Crystal; Symmetry; System; Functional; Remark; Solute-induced relative change in the host's ideal strength in tension [%]
Ru; P6_3/mmc, #194; ordered alloy with Mo on 1 of 16 Ru sites, neutral Ru15Mo cell of symmetry P-6m2, in tension along [0001], other stresses relaxed; RPBE; "not checked against measurements; earlier instabilities weren't tested; the pure host has one before its peak; too small to tell from the k-mesh's error"; -1.6